Computed values

## HfGeS (P4/nmm)
DFT-r2SCAN results
enthalpy of formation: -1.18 eV/atom

## Y<sub>3</sub>TaO<sub>7</sub> (C222<sub>1</sub>)
DFT-HSE06 results
electronic contribution to the dielectric constant: 3.94
lowest optical phonon frequency at Γ: 89 cm-1
ω<sub>max</sub>(Γ) with LO–TO splitting: 908 cm-1

## Ag<sub>2</sub>GeSe<sub>2</sub>S (Cmc2<sub>1</sub>)
an optimally tuned hybrid (PBE-based) results
tuned short-range exact-exchange mixing parameter: 30.6 %
position variance ⟨r²⟩ − ⟨r⟩² of the tuning Wannier function: 2.34 Å²

## CdZn<sub>3</sub>Te<sub>4</sub>(110) surface (P-43m), atoms: as cut
r2SCAN+rVV10 results
VBM depth below vacuum (semi-local functional): 5.12 eV
electron affinity χ from a semilocal functional: 3.55 eV